crystal, case, theory, remark, isotropic elastic dipole in charge state -1 with the Fermi level at the VBM (positive for lattice expansion) [eV]
zinc blende AlAs, "substitutional beryllium on the aluminum site, most favourable atomic arrangement for each defect charge", DD-r2SCAN, not checked against measurements, -5.1
diamond-cubic Ge, "substitutional rhenium, most favourable atomic arrangement for each defect charge", DD-r2SCAN, -, -0.1